Computed values

Compound & System & Theory & Remark & Result \\
\hline
GaN (P63mc) with O on 2.08% of the N sites (9.2×10²⁰ cm⁻³) & periodic array of neutral dopants, at the undoped r2SCAN lattice, no spin-orbit coupling & HSE06 on r2SCAN geometries & this method missed its lab check & optical bandgap increase with E$_{F}$ raised rigidly in the undoped host bands to give the same electron count 1.324 eV; electron effective mass from the plasma frequency (undoped host, rigid bands, same n) 0.406 m0; bare plasma energy for the same number of electrons in the rigid bands of the undoped host 1.76 eV \\
F-43m phase of InAs with Si-for-In substitution at 6.25% of the In positions (doping level 1.1×10²¹ cm⁻³) & periodic array of neutral dopants, at the undoped r2SCAN+rVV10 lattice, no spin-orbit coupling & HSE06 on r2SCAN geometries & this method missed its lab check & optical bandgap increase with E$_{F}$ raised rigidly in the undoped host bands to give the same electron count 1.615 eV; electron effective mass from the plasma frequency (undoped host, rigid bands, same n) 0.248 m0; bare plasma energy for the same number of electrons in the rigid bands of the undoped host 2.48 eV \\
GaN (P63mc) with Mg on 2.78% of the Ga sites (1.2×10²¹ cm⁻³) & periodic array of neutral dopants, at the undoped r2SCAN lattice, no spin-orbit coupling & HSE06 on r2SCAN geometries & this method missed its lab check & upward shift of the absorption onset energy 0.251 eV; optical (conductivity) effective mass of holes 1.38 m0; unscreened plasma energy ħω_p 1.11 eV \\
heavily doped InP (F-43m) with 3.12% substitution of In by Si ([Si] = 6.1×10²⁰ cm⁻³) & periodic array of neutral dopants, at the undoped r2SCAN+rVV10 lattice, no spin-orbit coupling & TASK on r2SCAN geometries & the same calculation in HSE06 missed its lab check & optical bandgap increase with E$_{F}$ raised rigidly in the undoped host bands to give the same electron count 0.810 eV; electron effective mass from the plasma frequency (undoped host, rigid bands, same n) 0.282 m0; bare plasma energy for the same number of electrons in the rigid bands of the undoped host 1.73 eV \\
In-substituted ZnO (P63mc, Zn-site dopant fraction 2.78%, dopant concentration 1.2×10²¹ cm⁻³) & periodic array of neutral dopants, at the undoped r2SCAN lattice, no spin-orbit coupling & LAK on r2SCAN geometries & the same calculation in HSE06 missed its lab check & optical bandgap increase with E$_{F}$ raised rigidly in the undoped host bands to give the same electron count 1.319 eV; electron effective mass from the plasma frequency (undoped host, rigid bands, same n) 0.469 m0; bare plasma energy for the same number of electrons in the rigid bands of the undoped host 1.86 eV \\
InGaZnO$_{4}$ in the R3m structure with 11.1% Ge occupancy of the In positions (dopant density 1.4×10²¹ cm⁻³) & crystal with Ga and Zn in separate layers, periodic array of neutral dopants, at the undoped r2SCAN lattice, no spin-orbit coupling & DFT (r2SCAN) & the same calculation in HSE06 missed its lab check & optical bandgap increase with E$_{F}$ raised rigidly in the undoped host bands to give the same electron count 1.350 eV; electron effective mass from the plasma frequency (undoped host, rigid bands, same n) 0.467 m0; bare plasma energy for the same number of electrons in the rigid bands of the undoped host 2.01 eV \\
F-43m phase of GaAs with Zn-for-Ga substitution at 6.25% of the Ga positions (doping level 1.4×10²¹ cm⁻³) & periodic array of neutral dopants, at the undoped r2SCAN lattice, no spin-orbit coupling & DFT (r2SCAN) & the same calculation in HSE06 missed its lab check & upward shift of the absorption onset energy 0.622 eV; optical (conductivity) effective mass of holes 0.439 m0; unscreened plasma energy ħω_p 2.08 eV \\
GaAs (F-43m) with Be on 3.12% of the Ga sites (6.9×10²⁰ cm⁻³) & periodic array of neutral dopants, at the undoped r2SCAN lattice, no spin-orbit coupling & LAK on r2SCAN geometries & the same calculation in HSE06 missed its lab check & Burstein–Moss shift ΔE$_{BM}$ (undoped host, rigid bands, same hole concentration) 0.415 eV; optical effective mass of the undoped host at the same hole concentration in the rigid-band approximation 0.426 m0; unscreened plasma energy of the undoped host in the rigid-band approximation at the same hole concentration 1.49 eV \\
Br-substituted ZnO (P63mc, O-site dopant fraction 2.78%, dopant concentration 1.2×10²¹ cm⁻³) & periodic array of neutral dopants, at the undoped r2SCAN lattice, no spin-orbit coupling & HSE06 on r2SCAN geometries & this method missed its lab check & optical bandgap increase with E$_{F}$ raised rigidly in the undoped host bands to give the same electron count 1.320 eV; electron effective mass from the plasma frequency (undoped host, rigid bands, same n) 0.447 m0; bare plasma energy for the same number of electrons in the rigid bands of the undoped host 1.90 eV \\
GaAs (F-43m) with Mg on 1.56% of the Ga sites (3.4×10²⁰ cm⁻³) & periodic array of neutral dopants, at the undoped r2SCAN lattice, no spin-orbit coupling & TASK on r2SCAN geometries & the same calculation in HSE06 missed its lab check & upward shift of the absorption onset energy 0.278 eV; optical (conductivity) effective mass of holes 0.401 m0; unscreened plasma energy ħω_p 1.09 eV \\
InAs (F-43m) with Mg on 6.25% of the In sites (1.1×10²¹ cm⁻³) & periodic array of neutral dopants, at the undoped r2SCAN+rVV10 lattice, no spin-orbit coupling & DFT (r2SCAN) & the same calculation in HSE06 missed its lab check & Burstein–Moss shift ΔE$_{BM}$ (undoped host, rigid bands, same hole concentration) 0.555 eV; optical effective mass of the undoped host at the same hole concentration in the rigid-band approximation 0.499 m0; unscreened plasma energy of the undoped host in the rigid-band approximation at the same hole concentration 1.75 eV \\
Fd-3m Ge_(1−x)As_x with x = 1.56% (6.8×10²⁰ substitutional As atoms per cm³) & periodic array of neutral dopants, at the undoped r2SCAN lattice, no spin-orbit coupling, conduction band edge taken at L & LAK on r2SCAN geometries & the same calculation in HSE06 missed its lab check & optical bandgap increase with E$_{F}$ raised rigidly in the undoped host bands to give the same electron count 0.370 eV; electron effective mass from the plasma frequency (undoped host, rigid bands, same n) 0.180 m0; bare plasma energy for the same number of electrons in the rigid bands of the undoped host 2.29 eV \\
Ti-substituted ZnO (P63mc, Zn-site dopant fraction 6.25%, dopant concentration 2.6×10²¹ cm⁻³) & periodic array of neutral dopants, at the undoped r2SCAN lattice, no spin-orbit coupling & TASK on r2SCAN geometries & the same calculation in HSE06 missed its lab check; dopant states pin the Fermi level, so the carrier count is an estimate & optical bandgap increase with E$_{F}$ raised rigidly in the undoped host bands to give the same electron count 1.728 eV; electron effective mass from the plasma frequency (undoped host, rigid bands, same n) 0.527 m0; bare plasma energy for the same number of electrons in the rigid bands of the undoped host 2.34 eV \\
GaN (P63mc) with Be on 6.25% of the Ga sites (2.7×10²¹ cm⁻³) & periodic array of neutral dopants, at the undoped r2SCAN lattice, no spin-orbit coupling & TASK on r2SCAN geometries & the same calculation in HSE06 missed its lab check; the Fermi level is uncertain & upward shift of the absorption onset energy 0.487 eV \\
Al-doped ZnO (P63mc, 1.39% of Zn sites substituted, 5.9×10²⁰ cm⁻³) & periodic array of neutral dopants, at the undoped r2SCAN lattice, no spin-orbit coupling & LAK on r2SCAN geometries & the same calculation in HSE06 missed its lab check & optical bandgap increase with E$_{F}$ raised rigidly in the undoped host bands to give the same electron count 0.923 eV; electron effective mass from the plasma frequency (undoped host, rigid bands, same n) 0.398 m0; bare plasma energy for the same number of electrons in the rigid bands of the undoped host 1.43 eV \\
InAs (F-43m) with Te on 6.25% of the As sites (1.1×10²¹ cm⁻³) & periodic array of neutral dopants, at the undoped r2SCAN+rVV10 lattice, no spin-orbit coupling & TASK on r2SCAN geometries & the same calculation in HSE06 missed its lab check; the sampled k-points may miss some valleys & optical bandgap increase of the undoped host with as many excess electrons in a homogeneous neutralizing background 1.499 eV; optical effective mass of the undoped host with the same number of electrons added in a jellium background 0.272 m0; intraband plasma frequency of the pure host at equal electron doping with a homogeneous neutralizing background 2.38 eV \\
In$_{2}$O$_{3}$ in the Ia-3 structure with 3.12% substitution of In by Ti (9.5×10²⁰ cm⁻³) & periodic array of neutral dopants, site beside 6 O, at the undoped r2SCAN lattice, site symmetry 2, no spin-orbit coupling & TASK on r2SCAN geometries & the same calculation in HSE06 missed its lab check; another form is close in energy, and other methods may prefer it & optical bandgap increase with E$_{F}$ raised rigidly in the undoped host bands to give the same electron count 1.128 eV; electron effective mass from the plasma frequency (undoped host, rigid bands, same n) 0.397 m0; bare plasma energy for the same number of electrons in the rigid bands of the undoped host 1.82 eV \\
Zn-substituted GaN (P63mc, Ga-site dopant fraction 2.78%, dopant concentration 1.2×10²¹ cm⁻³) & periodic array of neutral dopants, at the undoped r2SCAN lattice, no spin-orbit coupling & TASK on r2SCAN geometries & the same calculation in HSE06 missed its lab check & upward shift of the absorption onset energy 0.149 eV \\
InGaZnO$_{4}$ in the R3m structure with 25% Ti occupancy of the In positions (dopant density 3.1×10²¹ cm⁻³) & crystal with Ga and Zn in separate layers, periodic array of neutral dopants, at the undoped r2SCAN lattice, no spin-orbit coupling & LAK on r2SCAN geometries & the same calculation in HSE06 missed its lab check; dopant states pin the Fermi level, so the carrier count is an estimate & optical bandgap increase with E$_{F}$ raised rigidly in the undoped host bands to give the same electron count 0.654 eV; electron effective mass from the plasma frequency (undoped host, rigid bands, same n) 0.340 m0; bare plasma energy for the same number of electrons in the rigid bands of the undoped host 1.22 eV \\
SnO2 (P42/mnm) with As on 4.17% of the Sn sites (1.1×10²¹ cm⁻³) & periodic array of neutral dopants, at the undoped r2SCAN lattice, no spin-orbit coupling & HSE06 on r2SCAN geometries & this method missed its lab check & optical bandgap increase with E$_{F}$ raised rigidly in the undoped host bands to give the same electron count 1.510 eV; electron effective mass from the plasma frequency (undoped host, rigid bands, same n) 0.386 m0; bare plasma energy for the same number of electrons in the rigid bands of the undoped host 2.03 eV \\
F-43m phase of InP with Si-for-In substitution at 6.25% of the In positions (doping level 1.2×10²¹ cm⁻³) & periodic array of neutral dopants, at the undoped r2SCAN+rVV10 lattice, no spin-orbit coupling & HSE06 on r2SCAN geometries & this method missed its lab check; the sampled k-points may miss some valleys & optical bandgap increase of the undoped host with as many excess electrons in a homogeneous neutralizing background 1.182 eV; optical effective mass of the undoped host with the same number of electrons added in a jellium background 0.290 m0; intraband plasma frequency of the pure host at equal electron doping with a homogeneous neutralizing background 2.41 eV \\
heavily doped GaAs (F-43m) with 3.12% substitution of Ga by Zn ([Zn] = 6.9×10²⁰ cm⁻³) & periodic array of neutral dopants, at the undoped r2SCAN lattice, no spin-orbit coupling & DFT (r2SCAN) & the same calculation in HSE06 missed its lab check & Burstein–Moss shift ΔE$_{BM}$ (undoped host, rigid bands, same hole concentration) 0.417 eV; optical effective mass of the undoped host at the same hole concentration in the rigid-band approximation 0.409 m0; unscreened plasma energy of the undoped host in the rigid-band approximation at the same hole concentration 1.52 eV \\
Cl-doped In$_{2}$O$_{3}$ (Ia-3, 4.17% of O sites substituted, 1.9×10²¹ cm⁻³) & periodic array of neutral dopants, at the undoped r2SCAN lattice, no spin-orbit coupling & DFT (r2SCAN) & the same calculation in HSE06 missed its lab check & optical bandgap increase with E$_{F}$ raised rigidly in the undoped host bands to give the same electron count 1.716 eV; electron effective mass from the plasma frequency (undoped host, rigid bands, same n) 0.463 m0; bare plasma energy for the same number of electrons in the rigid bands of the undoped host 2.38 eV \\
tantalum-doped SnO$_{2}$ (space group P42/mnm) with 6.25% of the tin substituted (1.7×10²¹ dopant atoms/cm³) & periodic array of neutral dopants, at the undoped r2SCAN lattice, no spin-orbit coupling & DFT (r2SCAN) & the same calculation in HSE06 missed its lab check & optical bandgap increase with E$_{F}$ raised rigidly in the undoped host bands to give the same electron count 1.818 eV; electron effective mass from the plasma frequency (undoped host, rigid bands, same n) 0.454 m0; bare plasma energy for the same number of electrons in the rigid bands of the undoped host 2.29 eV \\
InAs (F-43m) with S on 6.25% of the As sites (1.1×10²¹ cm⁻³) & periodic array of neutral dopants, at the undoped r2SCAN+rVV10 lattice, no spin-orbit coupling & TASK on r2SCAN geometries & the same calculation in HSE06 missed its lab check; the sampled k-points may miss some valleys & optical bandgap increase of the undoped host with as many excess electrons in a homogeneous neutralizing background 1.499 eV; optical effective mass of the undoped host with the same number of electrons added in a jellium background 0.272 m0; intraband plasma frequency of the pure host at equal electron doping with a homogeneous neutralizing background 2.38 eV \\
InAs (F-43m) with Ge on 3.7% of the As sites (6.6×10²⁰ cm⁻³) & periodic array of neutral dopants, at the undoped r2SCAN+rVV10 lattice, no spin-orbit coupling & DFT (r2SCAN) & the same calculation in HSE06 missed its lab check & upward shift of the absorption onset energy 0.366 eV; optical (conductivity) effective mass of holes 0.479 m0; unscreened plasma energy ħω_p 1.38 eV \\
InGaZnO$_{4}$ in the R3m structure with 25% Si occupancy of the In positions (dopant density 3.1×10²¹ cm⁻³) & crystal with Ga and Zn in separate layers, periodic array of neutral dopants, at the undoped r2SCAN lattice, no spin-orbit coupling & LAK on r2SCAN geometries & the same calculation in HSE06 missed its lab check & optical bandgap increase with E$_{F}$ raised rigidly in the undoped host bands to give the same electron count 1.960 eV; electron effective mass from the plasma frequency (undoped host, rigid bands, same n) 0.646 m0; bare plasma energy for the same number of electrons in the rigid bands of the undoped host 2.56 eV \\
Si-substituted R3m InGaZnO$_{4}$ (In-site fraction 6.25%, dopant density 7.7×10²⁰ cm⁻³) & crystal with Ga and Zn in separate layers, periodic array of neutral dopants, at the undoped r2SCAN lattice, no spin-orbit coupling & LAK on r2SCAN geometries & the same calculation in HSE06 missed its lab check & optical bandgap increase with E$_{F}$ raised rigidly in the undoped host bands to give the same electron count 0.979 eV; electron effective mass from the plasma frequency (undoped host, rigid bands, same n) 0.394 m0; bare plasma energy for the same number of electrons in the rigid bands of the undoped host 1.64 eV \\
SnO$_{2}$ (P42/mnm) doped on the Sn site at an atomic ratio Ta/(Ta + Sn) = 2.08% (5.7×10²⁰ cm⁻³) & periodic array of neutral dopants, at the undoped r2SCAN lattice, no spin-orbit coupling & LAK on r2SCAN geometries & the same calculation in HSE06 missed its lab check & optical bandgap increase with E$_{F}$ raised rigidly in the undoped host bands to give the same electron count 0.990 eV; electron effective mass from the plasma frequency (undoped host, rigid bands, same n) 0.350 m0; bare plasma energy for the same number of electrons in the rigid bands of the undoped host 1.50 eV \\
F-doped ZnO (P63mc, 2.08% of O sites substituted, 8.8×10²⁰ cm⁻³) & periodic array of neutral dopants, at the undoped r2SCAN lattice, no spin-orbit coupling & TASK on r2SCAN geometries & the same calculation in HSE06 missed its lab check & optical bandgap increase with E$_{F}$ raised rigidly in the undoped host bands to give the same electron count 1.097 eV; electron effective mass from the plasma frequency (undoped host, rigid bands, same n) 0.432 m0; bare plasma energy for the same number of electrons in the rigid bands of the undoped host 1.68 eV \\
heavily doped InP (F-43m) with 3.7% substitution of P by Si ([Si] = 7.3×10²⁰ cm⁻³) & periodic array of neutral dopants, at the undoped r2SCAN+rVV10 lattice, no spin-orbit coupling & LAK on r2SCAN geometries & the same calculation in HSE06 missed its lab check & Burstein–Moss shift ΔE$_{BM}$ (undoped host, rigid bands, same hole concentration) 0.347 eV; optical effective mass of the undoped host at the same hole concentration in the rigid-band approximation 0.555 m0; unscreened plasma energy of the undoped host in the rigid-band approximation at the same hole concentration 1.34 eV \\
Nb-substituted R3m InGaZnO$_{4}$ (Ga-site fraction 6.25%, dopant density 7.7×10²⁰ cm⁻³) & crystal with Ga and Zn in separate layers, periodic array of neutral dopants, at the undoped r2SCAN lattice, site symmetry m, no spin-orbit coupling & DFT (r2SCAN) & the same calculation in HSE06 missed its lab check; another form is close in energy, and other methods may prefer it & optical bandgap increase with E$_{F}$ raised rigidly in the undoped host bands to give the same electron count 1.005 eV; electron effective mass from the plasma frequency (undoped host, rigid bands, same n) 0.391 m0; bare plasma energy for the same number of electrons in the rigid bands of the undoped host 1.64 eV \\